Calculated properties

* CdAsS2Br (space group C2/m): PBEsol m_h* (harmonic average over directions) 0.808 m₀
* Ga5P4As (space group Imm2): r2SCAN m_h* (harmonic average over directions) 0.248 m₀